Simulation summary

formula & case & theory & remark & log10 of the forward rate constant in s⁻¹ at 200 °C & log10 of the forward rate constant in s⁻¹ at 300 °C & log10 of the forward rate constant in s⁻¹ at 400 °C \\
\hline
elementary step H$_{2}$O* ⟶ OH* + H* on a Ru(10$\bar{1}$5) surface precovered with trimethylenemethane, C(CH2)3, at 2.2 nm⁻² & 1.35 nm² cell, tmm: trimethylenemethane & harmonic transition-state theory on optB88-vdW//rev-vdW-DF2 & the same calculation in rev-vdW-DF2 missed its lab check on clean surfaces' barriers; the layer rearranges into a lower form than its reference; the layer has a lower arrangement that the search missed; counts from the reactant's rearranged layer; the search may have missed a lower arrangement of the layer & 7.6 & 8.4 & 9.1 \\